Computed values

Formula & System & Functional & Remark & log10 of the uptake rate ratio of W(110) to Si3N4 at 250 °C & log10 of the uptake rate ratio of W(110) to Si3N4 at 400 °C \\
\hline
bare W(110) versus amorphous Si3N4 with surface densities of 4.3 nm⁻² NH2 and 4.3 nm⁻² NH & initial uptake of MoCl5 after the inhibitor diethyl disulfide (100 Pa; a layer with a one-molecule gap in each cell wherever it stays), partial pressure of the precursor: 10 Pa & transition-state theory on rev-vdW-DF2//r²SCAN+rVV10 (no better than guessing on published processes) & this method missed its lab check on sticking probabilities; first steps on ideal surfaces, not a film's selectivity; one patch of a glass that a learned potential made; the slab has a lower form; this approach missed its lab check on selectivity; uptake on Si3N4 may be too high; uptake on W(110) is rough & 0.0 & 0.5 \\